{"compound": "β-cristobalite-type GeO2", "space_group": "I-42d", "system": "(100) surface", "method": "r2SCAN meta-GGA", "remark": "perhaps lowered by a distortion", "surface formation energy [J/m^2]": 0.80}